Q: What does r2SCAN give for a (102)-oriented tetragonal MgInAlTe₄ surface in I-4?
A: The surface energy σ is 0.4 J/m^2.

Q: What does r2SCAN give for tetragonal MnNi₇ in P4/mmm?
A: The elastic shear modulus is 102 GPa and the modulus of elasticity is 261 GPa.

Task: estimate the r2SCAN+rVV10 result for monoclinic Cs₈Hf₄Se₁₁ in C2 (spin-paired calculation).
Answer: D_calc 5.14 g/cm³ and cohesive energy of the solid 4.24 eV atom⁻¹

Q: What does RPBE give for η2-CuAl?
A: The RPBE-calculated chlorine adsorption energy ΔE_Cl* is -1.305 eV.